Simulation summary

Compound	Symmetry	Method	G-modulus [GPa]	Elastic modulus (E) [GPa]
LaIr3Ge2	P6/mmm	r²SCAN	103	263